We ran r²SCAN on Ag₈In₃ in C2/m, no. 12 (remark: metallic, and in good metals electrons carry most of the heat) and found that its B/G is 4.24, its longitudinal elastic wave velocity (vl) is 3.47 km s⁻¹, its shear sound velocity is 1.47 km s⁻¹, its Debye sound velocity vD is 1.66 km s⁻¹, its characteristic Debye temperature Θ is 187 K and its minimum phonon thermal conductivity is 0.51 W/m-K.
We ran r2SCAN+U on BaCaMn₂O₅ in P4/mmm, no. 123 and found that its atomic volume is 12 Å^3/atom.
We ran r²SCAN on SrMnIrGe₂ in I4̄m2, no. 119 and found that its average Bader charge of Sr is 1.38 e, its average Bader charge of Mn is 0.63 e, its average Bader charge of Ir is -1.11 e and its average Bader charge of Ge is -0.45 e.
When Sr₂Au₄GaGe₃ in P4̄m2, no. 115 is calculated with r²SCAN, the DOS at the Fermi level is 0.38 per eV per atom.